r²SCAN+U predicts that UNp2F11 [Ibam] has a net moment of 0.64 μB/atom.
r2SCAN meta-GGA predicts that FeRh4Ga3 [P4/mmm] has a plasma frequency of 2.37 eV, a rms Fermi velocity of 3.22 ×10⁵ m/s, a resistivity times mean free path of 32.5 ×10⁻¹⁶ Ω m², a lowest plasma frequency of 1.95 eV, a highest plasma frequency of 2.56 eV and a resistivity times mean free path along best axis of 28.3 ×10⁻¹⁶ Ω m².
r2SCAN meta-GGA gives YbSnTeO6 [P312] a states at Fermi level with spin-orbit coupling of 0.55 per eV per atom.
r²SCAN+U gives Na4Ni3MnO8 [C2/m] an effective density of valence states at 300 K of 1.4e+20 per cm³, a distance to the next valence band of its spin of 0.07 eV and a distance to the valence top of the other spin of 0.05 eV.
r²SCAN+U predicts that BaSm2NiO5 [Immm] has a nearest neighbours (Ni–O) of 1.90 Å, a nearest neighbours (Sm–O) of 2.32 Å and a nearest neighbours (Ba–O) of 2.93 Å.
r2SCAN meta-GGA gives LaMg2AuIn [I4mm] a volume of 24.9 Å³/atom.
r2SCAN meta-GGA gives AuSn5As4 [I4/mmm] a mean Bader charge (Au) of -0.76 e, a mean Bader charge (Sn) of 0.74 e and a mean Bader charge (As) of -0.74 e.
r2SCAN meta-GGA predicts that NdAg2Si2 [I4/mmm] has a field gradient Vzz (Ag) of -3.78 ×10²¹ V/m², a field gradient's asymmetry (Ag) of 0.00, a field gradient Vzz (Si) of 0.84 ×10²¹ V/m² and a field gradient's asymmetry (Si) of 0.00.
r2SCAN meta-GGA gives NbRuPt2 [P4/mmm] a states at the Fermi level of 0.67 per eV per atom.
r2SCAN meta-GGA gives Na2La(CO3)(PO4) [P21/m] a distance to the next valence band of 0.00 eV.
r2SCAN meta-GGA gives MnRu5 [Cm] a net moment of 0.00 μB/atom.
r2SCAN meta-GGA predicts that LaIrPtAl2 [P4/nmm] has a plasma frequency of 3.83 eV, a rms Fermi velocity of 4.38 ×10⁵ m/s, a resistivity times mean free path of 16.0 ×10⁻¹⁶ Ω m², a lowest plasma frequency of 3.29 eV, a highest plasma frequency of 4.07 eV and a resistivity times mean free path along best axis of 14.1 ×10⁻¹⁶ Ω m².
r²SCAN+rVV10 predicts that La6GeSe3S2 [C2/m] has a unscreened plasma energy of free electrons of 3.35 eV, a least unscreened plasma energy over polarisations of 2.98 eV, a lowest plasmon of 11.78 eV, a sunlight absorbed by an opaque piece of 56 %, a daylight through a 10 nm film of 62 % and a width of hyperbolic range of 0.00 eV.
r2SCAN meta-GGA gives Mn5Co6Ga [Cmmm] (remark: metallic, and in good metals electrons carry most of the heat) a bulk over shear modulus of 1.67, a longitudinal sound speed of 6.55 km/s, a transverse sound speed of 3.78 km/s, a mean sound speed of 4.20 km/s, a Debye temperature of 555 K and a minimum lattice thermal conductivity of 1.5 W/(m K).
r²SCAN+rVV10 predicts that the Mössbauer hyperfine parameters of 121Sb in Bi3SbTe6 [R-3m] has an isomer shift against InSb (Sb) of -6.13 mm/s, a quadrupole coupling (Sb) of 0.23 mm/s, a field gradient Vzz (Sb) of -0.53 ×10²¹ V/m² and a field gradient's asymmetry (Sb) of 0.00.
r2SCAN meta-GGA predicts that LiBr·H2O [Cmcm] has a quadrupole coupling size (H) of 0.255 MHz, a highest NQR line (H) of 0.199 MHz, a field gradient Vzz (Br) of 2.75 ×10²¹ V/m², a field gradient's asymmetry (Br) of 0.45, a quadrupole coupling size (Br) of 20.5 MHz and a highest NQR line (Br) of 10.6 MHz.
r2SCAN meta-GGA gives FrK4F5 [C2/m] a distance to the next valence band of 0.01 eV.
r²SCAN+U predicts that AcFeSbO6 [P-31c] has a mean Bader basin volume (Fe) of 7.0 Å³, a mean Bader basin volume (Ac) of 22.6 Å³, a mean Bader basin volume (Sb) of 9.0 Å³ and a mean Bader basin volume (O) of 14.7 Å³.
r2SCAN meta-GGA predicts that SrMgCo2Ge2 [P-3m1] has a largest spin moment within a sphere of 1.31 μB.
r²SCAN+rVV10 gives Ba2MgAlTe5 [Cmc21] a plasma frequency of 1.20 eV, a rms Fermi velocity of 1.97 ×10⁵ m/s, a resistivity times mean free path of 69.9 ×10⁻¹⁶ Ω m², a lowest plasma frequency of 0.84 eV, a highest plasma frequency of 1.68 eV and a resistivity times mean free path along best axis of 37.5 ×10⁻¹⁶ Ω m².
r2SCAN meta-GGA gives Mg2RhIn [P4/mmm] a mean Bader charge (Mg) of 1.56 e, a mean Bader charge (Rh) of -2.25 e and a mean Bader charge (In) of -0.86 e.
r²SCAN shifted to the HSE06 gap gives RbTlAgF3 [P21/m] a calculated onset above band gap of 0.74 eV, an onset of direct absorption at 10 per μm of 3.08 eV, a direct absorption at 589 nm of 0.00 per μm and an efficiency of an ideal solar cell 0.5 μm thick by direct absorption of 3.1 %.
r²SCAN+rVV10 gives Hg3HfSe2Cl6 [P21/c] a hole mass (at 7° from a) of 1.3 m_e, a hole mass (along b) of 4.2 m_e and a hole mass (at 7° from the normal to the ab plane) of 8.4 m_e.
r2SCAN meta-GGA gives CaAg10In2 [Fmmm] an interband ε2 (3 eV) of 3.4 and an interband ε2 (5 eV) of 3.8.